| crystal | space group | theory | result |
|---|---|---|---|
| La2MnRh3Sn4 | P-4m2 | r2SCAN | minimum Rh–Sn interatomic distance 2.61 Å; minimum Mn–Sn interatomic distance 2.71 Å; minimum La–Sn interatomic distance 3.43 Å |
| monoclinic Pb(NH3)2Br2 | C2/m | r2SCAN+rVV10 | minimum N–H interatomic distance 1.02 Å; minimum H–Br interatomic distance 2.60 Å; minimum Pb–N interatomic distance 2.65 Å |
| Y3Mg3CuAgAl | P-6 | r2SCAN | minimum Mg–Cu interatomic distance 2.76 Å; minimum Mg–Al interatomic distance 2.93 Å; minimum Mg–Ag interatomic distance 2.95 Å; minimum Y–Cu interatomic distance 3.07 Å |
| orthorhombic Nb3IrN | Cmcm | r2SCAN | minimum Nb–N interatomic distance 2.14 Å; minimum Nb–Ir interatomic distance 2.71 Å |